DFT results

barium monogermanide (space group Cmcm); r2SCAN+rVV10; elongation of the equilibrium shape: 1.24; flatness of the equilibrium shape: 1.34; share of the equilibrium shape on its main form of face: 49 %; mean surface energy of the equilibrium shape: 0.528 J/m²; formation energy of a 5 nm particle: -0.593 eV per atom
DyPt2In (space group P63/mmc), (10-16) surface; PBEsol; surface energy: 1.41 J/m²
erbium niobium nitride (ErNbN₂) (space group P6₃/mmc), neutral vacancy on the N sublattice (V_N), N-rich; r²SCAN; formation energy: 4.49 eV
potassium silver zirconium sulfide (KAgZrS₃) (space group P2₁/m); r²SCAN; electronic permittivity by r2SCAN: 6.05
LaSc4Au5 (space group P4/mmm), (001) surface; r2SCAN+rVV10; work function: 2.54 eV
ZrPtCu₄ intermetallic (space group F4̄3m); the RPA on formation and cohesion (on r2SCAN's orbitals); cohesive energy by the RPA: 4.50 eV per atom
scheelite-type cerium(IV) germanate; HSE06; formation energy: -2.56 eV per atom
Ag2W2O7 (space group P-1), (011) surface; r²SCAN; surface energy: 0.45 J/m²
strontium calcium oxide (SrCa₂O₃) (space group Immm); HSE06; calculated least direct gap: 5.16 eV
barium gallium iodide (BaGa₂I₆) (space group R3), (112̄3)-oriented surface; r2SCAN+rVV10 (remark: perhaps lowered by a distortion); surface energy: 0.21 J/m²
skippenite (Bi₂TeSe₂), Br at the Te position (Br_Te); a hydrogen-like model (on r2SCAN+rVV10's band mass) (remark: a hydrogen-like estimate); defect's donor level by HSE06, below the conduction-band bottom: 0.00 eV; defect's deepest level by HSE06, from the nearer band edge: 0.00 eV
orthorhombic barium metaniobate (space group C222₁), neutral vacancy on the O sublattice (V_O); HSE06; change of the net moment by a vacancy: 0.00 μB